Computed values

compound  case  method  remark  result
elementary step *SiFI → *SiI + *F on tetragonal-phase MoSi2(110) with mixed Mo/Si termination  -  RPBE//rev-vdW-DF2  only an estimate, as no saddle converged  activation energy from the adsorbed reactant 1.19 eV
near-interface Si dangling bond with two O and one Si back-bonds at SiO2 on Si(110)  1.4 Å into the amorphous SiO2 from interface 1, total charge 0, reaction: Si-H + HCl → Si-Cl + H2  HSE06 + transition-state theory with a kT/h prefactor  one path at one site in one model; not checked against measurements  decadic logarithm of the forward rate constant in 1/s, corrected for zero-point energy, at 125 °C -3.2; decadic logarithm of the forward rate constant in 1/s, corrected for zero-point energy, at 400 °C 3.6
w-InN  interstitial oxygen atom, q = +1, spin S = 1/2  r2SCAN  rough, as an atom is too loosely held to be harmonic  spring constant for stretching between oxygen and the closest nitrogen atom 30.9 eV/Å²; spring constant for stretching between oxygen and the closest indium atom 5.0 eV/Å²; O–In stretching force constant for the 2nd nearest In atom 4.7 eV/Å²
Ru(0001)-(2×2) with 0.25 ML of O in hcp sites  Cl atom (bonded to S; one of 2 alike) of intact adsorbed SOCl2, θ = 0.99 nm⁻²  r2SCAN ΔSCF on r2SCAN+rVV10 geometries  at best metastable, as a reacted form is lower  Cl 2p3/2 core-level binding energy relative to E_F (calibrated against one experimental peak) 198.25 eV